crystal; space group; theory; remark; HSE06 migration energy for vacancy-mediated Cu diffusion along the most favorable pathway [eV]
γ-CuMoO4; P-1; HSE06 (on a learned potential's structures, which DFT didn't relax again where its forces were small, with any size correction from that potential's own relaxations, and in HSE06's lattice); -; 1.06
popovite (Cu5O2(AsO4)2); -; HSE06 (on a learned potential's structures, which DFT didn't relax again where its forces were small, with any size correction from that potential's own relaxations, and in HSE06's lattice); here with no correction for the supercell's size; 0.82